We ran r²SCAN ΔSCF on r²SCAN+rVV10 geometries on an F atom (in FN; bonded to N) of reacted NF3 (split into FN (on O) and 2 × F (on Hf)) on HfO2(-111) (monoclinic, hydroxylated, 2.3 terminal OH nm⁻² + 2.3 bridging OH nm⁻²) (surface coverage 0.76 nm⁻²) (remark: its lab check passed, but had no case like this; other products may be lower; less sure, as electrons probably drifted into a level that the hole pulls down) and found that its F 1s binding energy (referenced to the vacuum level of the adsorbate-free surface, calibrated to one measured line) is 690.72 eV.